Calculated properties

We ran SevenNet-l3i5 (machine-learned potential) on Ti₂ON (P6̄2m) (1/1 SL) and found that its C44 is 90.00 GPa, its Poisson's ratio (Hill) is 0.281, its longitudinal sound speed in the polycrystalline material is 7.714 km/s, its speed of sound (shear waves, polycrystal) is 4.255 km/s and its elastic Debye temperature θD is 640.2 K.
When WV₃Zr₂ (R3̄m) is calculated with PET-OMat-S (machine-learned potential), the C44 is 18.83 GPa, the Poisson's ratio (Hill) is 0.420, the longitudinal sound speed in the polycrystalline material is 4.443 km/s, the speed of sound (shear waves, polycrystal) is 1.652 km/s and the elastic Debye temperature θD is 216.6 K.
When GeS2 (I-42d) is calculated with r2SCAN meta-GGA, the C44 is 28.77 GPa, the Poisson's ratio (Hill) is 0.224, the longitudinal sound speed in the polycrystalline material is 3.844 km/s, the speed of sound (shear waves, polycrystal) is 2.293 km/s and the elastic Debye temperature θD is 261.6 K. Measurements on GeS2 (amorphous) find a Debye temperature of 170 K (low-temperature limit).
We ran SevenNet-0 (machine-learned potential) on CuCo₂ (I4/mmm) (remark: doubtful: it relaxed to a cell whose proportions differ from the given one's by over 8%) and found that its C44 is 79.16 GPa, its highest Γ-point phonon frequency of the simulation cell is 309.8 cm⁻¹, its Poisson's ratio (Hill) is 0.387, its longitudinal sound speed in the polycrystalline material is 5.890 km/s, its speed of sound (shear waves, polycrystal) is 2.529 km/s and its elastic Debye temperature θD is 380.5 K.
We ran PET-OMat-S (machine-learned potential) on ordered Ba₀.₅Sr₀.₅MgPH (P3m1) (1/1 SL) and found that its C44 is 36.20 GPa, its Poisson's ratio (Hill) is 0.219, its longitudinal sound speed in the polycrystalline material is 4.680 km/s, its speed of sound (shear waves, polycrystal) is 2.807 km/s and its elastic Debye temperature θD is 338.4 K.
When CoIr₂Fe (P4/mmm) is calculated with SevenNet-0 (machine-learned potential), the C44 is 116.7 GPa, the highest Γ-point phonon frequency of the simulation cell is 205.5 cm⁻¹, the Poisson's ratio (Hill) is 0.372, the longitudinal sound speed in the polycrystalline material is 4.941 km/s, the speed of sound (shear waves, polycrystal) is 2.233 km/s and the elastic Debye temperature θD is 320.5 K.
We ran SevenNet-l3i5 (machine-learned potential) on ordered Cs₀.₅Rb₀.₅BrCl₂ (R3̄m) (1/1 SL) and found that its C44 is 1.63 GPa, its Poisson's ratio (Hill) is 0.381, its longitudinal sound speed in the polycrystalline material is 2.025 km/s, its speed of sound (shear waves, polycrystal) is 0.887 km/s and its elastic Debye temperature θD is 90.99 K.
We ran Stillinger-Weber (force field) on Cd₅ZnSeSTe₄ (P3m1) (1/1 SL) and found that its C44 is 22.39 GPa, its highest Γ-point phonon frequency of the simulation cell is 339.8 cm⁻¹, its Poisson's ratio (Hill) is 0.289, its longitudinal sound speed in the polycrystalline material is 3.774 km/s, its speed of sound (shear waves, polycrystal) is 2.057 km/s and its elastic Debye temperature θD is 219.1 K.
We ran PET-OMAD-S (machine-learned potential) on SrCsSb (P4/nmm) and found that its C44 is 3.75 GPa, its Poisson's ratio (Hill) is 0.316, its longitudinal sound speed in the polycrystalline material is 2.454 km/s, its speed of sound (shear waves, polycrystal) is 1.272 km/s and its elastic Debye temperature θD is 118.2 K.
When Co₂CaSiGe (I4mm) is calculated with SevenNet-l3i5 (machine-learned potential), the C44 is 51.53 GPa, the Poisson's ratio (Hill) is 0.298, the longitudinal sound speed in the polycrystalline material is 5.447 km/s, the speed of sound (shear waves, polycrystal) is 2.922 km/s and the elastic Debye temperature θD is 388.5 K.
When PtCo₃ (P4/mmm) is calculated with MACE-MPA-0 (machine-learned potential), the C44 is 133.5 GPa, the highest Γ-point phonon frequency of the simulation cell is 225.2 cm⁻¹, the Poisson's ratio (Hill) is 0.289, the longitudinal sound speed in the polycrystalline material is 5.384 km/s, the speed of sound (shear waves, polycrystal) is 2.931 km/s and the elastic Debye temperature θD is 421.3 K.
We ran MACE-MPA-0 (machine-learned potential) on Bi₂Ru₃Ti₂ (R3m) and found that its C44 is 52.89 GPa, its highest Γ-point phonon frequency of the simulation cell is 217.3 cm⁻¹, its Poisson's ratio (Hill) is 0.359, its longitudinal sound speed in the polycrystalline material is 4.776 km/s, its speed of sound (shear waves, polycrystal) is 2.240 km/s and its elastic Debye temperature θD is 287.0 K.